Computed values

triclinic Ca4Zr4S7O5 (P1, triclinic) was studied in PBE, where its mean distance from S to its 3 nearest neighbours equals 2.676 Å.
Within r²SCAN+rVV10, monoclinic W4Te3SSe4 (Pm, monoclinic) is found to have a mean distance from S to its 3 nearest neighbours of 2.414 Å and a mean distance from Te to its 3 nearest neighbours of 2.723 Å.